| Formula | Symmetry | Method | R at λ = 450 nm [%] | R at λ = 550 nm [%] | R at λ = 633 nm [%] | R at λ = 650 nm [%] |
|---|---|---|---|---|---|---|
| ScTiB3 | Cmcm, #63 | DFT-r2SCAN | 45 | 45 | 44 | 44 |
| HfTi3Si4 | Pm, #6 | DFT-r2SCAN | 45 | 48 | 50 | 51 |
| Cr2C | P-31m, #162 | DFT-r2SCAN | 56 | 57 | 58 | 58 |
| La2IrPdP2 | P-6m2 | DFT-r2SCAN | 39 | 34 | 41 | 41 |
| Sr3Ag3Ga8 | Immm, #71 | DFT-r2SCAN | 59 | 57 | 60 | 60 |
| La3Rh4Sn13 | Pm-3n | DFT-r2SCAN | 55 | 62 | 58 | 59 |
| CaZrPt | P4/nmm, #129 | DFT-r2SCAN | 26 | 53 | 51 | 51 |
| La2Pd6BSb | R-3m | DFT-r2SCAN | 40 | 48 | 49 | 49 |
| ZrRhPt | P6_3/mmc, #194 | DFT-r2SCAN | 55 | 56 | 56 | 55 |
| YHf | P-6m2 | DFT-r2SCAN | 57 | 59 | 53 | 53 |
| Sr2Cu3As4 | P-4m2, #115 | DFT-r2SCAN | 40 | 41 | 44 | 43 |
| NbCrSi4 | C2/m, #12 | DFT-r2SCAN | 48 | 50 | 47 | 46 |
| Zr6Ru5Pt | Immm, #71 | DFT-r2SCAN | 46 | 46 | 51 | 52 |
| U2N2Se | P-3m1, #164 | DFT-r2SCAN | 28 | 25 | 29 | 30 |
| MgCu6Si2 | P4/mmm | DFT-r2SCAN | 53 | 55 | 63 | 65 |
| ScCo2Sb | Fm-3m, #225 | DFT-r2SCAN | 47 | 57 | 52 | 51 |